{"formula": "NiSi2", "sg": "No. 225", "case": "Mo hopping between interstitial positions", "xc": "r²SCAN", "q_Bader(Mo) at the transition state [e]": 0.12, "Mo magnetic moment at the saddle point [μB]": 0.98, "relaxation volume at the saddle point [Å^3]": 24.0, "d_min(Mo-Si) at the TS [Å]": 2.32, "d_min(Mo-Ni) at the TS [Å]": 2.66}
{"formula": "a-InGaZnO4 (cooling rate 270 K/ps)", "case": "O atom (bonded to 1 In and 2 Ga; 3.33 Å from the defect) at an O vacancy with one H 4.6 Å away (charge +1; as H on metal; the missing O was bonded to 1 In and 3 Zn; the metals nearest to the vacant site are Zn at 1.9 Å, Zn at 2.3 Å, In at 2.6 Å, Zn at 2.9 Å and Ga at 3.2 Å)", "xc": "LAK on r²SCAN geometries", "remark": "such values missed their lab check; a learned potential made the glass; includes a lasting rearrangement of the glass", "¹⁷O quadrupole coupling C_Q (eQV_zz/h) [MHz]": 4.58}
{"formula": "amorphous In-Ga-Zn-O (In:Ga:Zn = 1:2:1)", "case": "O atom (bonded to 1 In and 2 Ga; 2.96 Å from the defect) at interstitial H (charge -1; as a hydroxyl; nearest metals In at 2.6 Å, In at 2.6 Å, Ga at 2.7 Å, Ga at 2.8 Å and Ga at 3.0 Å)", "xc": "HSE06 on r²SCAN geometries", "remark": "such values missed their lab check; a learned potential made the glass; metals trap two of the electrons, and in HSE06 such forms are almost never as stable as charge +1; includes a lasting rearrangement of the glass", "¹⁷O quadrupole coupling C_Q (eQV_zz/h) [MHz]": 4.53}
{"formula": "α-cristobalite SiO2(101) with 4.9 single silanols per nm²", "case": "reaction O-Cu(acac)* + N2H4 → O-Cu(NHNH2)* + Hacac (co-reactant's ligand exchange; following O-H* + Cu(acac)2 → O-Cu(acac)* + Hacac; the grafted Cu is bonded to one O of the surface), 1.63 nm² cell", "xc": "rev-vdW-DF2//r²SCAN+rVV10", "remark": "not checked against measurements", "ΔE_ads before reaction (negative if bound) [eV]": -1.23, "reaction energy after desorption of the gaseous product, relative to the separated reactants [eV]": 0.04, "E(separated products, best site found) − E(separated reactants) [eV]": -0.05, "reaction energy to the adsorbed product state, referenced to the separated reactants, before desorption [eV]": -0.05, "desorption energy of the volatile product [eV]": 0.10}